Calculated properties

## clean (100) facet of the cubic polymorph of TaN (distorted structure), surface Ta atom (bonded to 5 N, and to Cl of the adsorbate; 0.5 Å below the adsorbate-free surface's top heavy atom; one of 3 alike) beside reacted PCl3 (split into P (on N and Ta) and 3 × Cl (on Ta)), adsorbed at an areal density of 0.65/nm²
PBEsol ΔSCF on r²SCAN+rVV10 geometries results
remark: its lab check passed, but had no case like this; the thin slab distorts; the surface is metastable, as it has a lower form; the slab is probably too thin, so it may be 0.4 eV off; its calibration, in a metal, may not carry over; other products may be lower
core-level Ta 4f7/2 binding energy (from the Fermi level, calibrated to one measured line): 23.93 eV

## gas-phase protolysis MoCp2Cl2 + HCl → MoCpCl3 + CpH
PBE0-D3(BJ)//ωB97X-D3(BJ) results
remark: the same calculation in ωB97M-V missed its lab check on activation energies; part of the path wasn't followed, so the barrier may be higher
activation enthalpy at 298 K (from separated reactants, triplet path): 101.1 kJ/mol